Simulation summary

PBEsol on HSE06 geometries run on monoclinic zirconium oxide, substitutional Cl on the O site (Cl_{O}), charge +2, spin 1/2, on the O site with 3 Zr at a mean 2.09 Å, about C1 symmetry, nucleus: Zr with 6 O at 2.03 to 2.20 Å and 1 Cl at 2.48 Å, 4.2 Å from the atom with the most spin (remark: this charge is never the stable one; the isotropic part is numerically unsure by about 3 MHz; the isotropic part lacks core polarization) finished: isotropic ⁹¹Zr HFCC = 2.45 MHz
DD-PBE0 on HSE06 geometries run on hafnium zirconate (Pc, no. 7), oxygen divacancy (V_{O}–V_{O}), polar orthorhombic phase, Hf and Zr in alternate (001) planes, charge +1, spin 1/2, on the O site with 1 Hf and 2 Zr at a mean 2.11 Å and the O site with 2 Hf and 2 Zr at a mean 2.19 Å, about C1 symmetry, nucleus: Zr with 6 O at 2.10 to 2.21 Å, with the most spin (remark: the isotropic part is numerically unsure by about 3 MHz; the isotropic part lacks core polarization) finished: isotropic ⁹¹Zr HFCC = -105 MHz